DFT results

crystal; space group; method; net spin moment [Bohr magnetons per atom]
ThSi2-type BaGe2; -; r²SCAN; 0.00
SnNa5Sb4; Cmmm; r2SCAN+rVV10; 0.00
RhY2H2; I4/mmm; r²SCAN; 0.00
PtNa2P; Cmcm; r2SCAN+rVV10; 0.00
Al2Mg; P-62m; r²SCAN; 0.00
RhZr6Te2; P-62m; r²SCAN; 0.00
InS; Pbca; r2SCAN+rVV10; 0.00
Ag2BaO2; I41/amd; HSE06+D3; 0.00